Calculated properties

| compound | symmetry | method | remark | mixing enthalpy with respect to I-4 Cu2InAlS4 and I-4 Cu2InAlSe4 [meV atom⁻¹] |
|---|---|---|---|---|
| Cu2InAlSe2S2 | P1 | DFT-LDA | doubtful: it includes the strain energy of another functional's geometry | 2.852 |